Ba2CaWO6 (I4/m, no. 87), Ca antisite on the Ba site, in the growth that favours it most / r²SCAN with HSE06 band edges / charge-state +1 formation energy (EF at the VB maximum) -0.04 eV / charge-state 0 formation energy (EF at the VB maximum) 0.82 eV
SrBi2Nb2O9 (Cmc21), Bi on Nb's site, in the growth that favours it most / r²SCAN with HSE06 band edges / charge-state 0 formation energy (EF at the VB maximum) 1.06 eV / charge-state -1 formation energy (EF at the VB maximum) 3.48 eV / charge-state -2 formation energy (EF at the VB maximum) 5.43 eV
Er2Ge2O7 (P41212, no. 92), Al-for-Ge substitution, in the growth that favours it most / r²SCAN with HSE06 band edges (remark: further charges may be stable) / charge-state 0 formation energy (EF at the VB maximum) 2.16 eV / charge-state -1 formation energy (EF at the VB maximum) 3.59 eV
Y3TaO7 (C2221), Fe on Ta's site, in the growth that favours it most / r²SCAN with HSE06 band edges (remark: further charges may be stable) / charge-state +1 formation energy (EF at the VB maximum) 0.22 eV / charge-state 0 formation energy (EF at the VB maximum) 0.94 eV
C9H7NO4Zn (C2/c, no. 15), F-for-O substitution, site 8f at 0.06 0.1 0.57, in equilibrium with the phases into which the crystal would decompose / r²SCAN+rVV10 with HSE06 band edges / charge-state +1 formation energy (EF at the VB maximum) -0.79 eV
Ba2In2O5 (Ima2, no. 46), Cl-for-O substitution, site 8c at 0.14 0.05 0.47, in the growth that favours it most / r²SCAN with HSE06 band edges / charge-state +1 formation energy (EF at the VB maximum) -0.23 eV / charge-state 0 formation energy (EF at the VB maximum) 1.93 eV
Ca2VO4Cl (Pbcm, no. 57), Pm-for-Ca substitution, site 4c at 0.12 0.25 0, in the growth that favours it most / r²SCAN with HSE06 band edges (remark: further charges may be stable) / charge-state 0 formation energy (EF at the VB maximum) 0.78 eV
K2CdO2 (Pbcn, no. 60), K antisite on the Cd site, in the growth that favours it most / r²SCAN with HSE06 band edges (remark: further charges may be stable) / charge-state 0 formation energy (EF at the VB maximum) 0.89 eV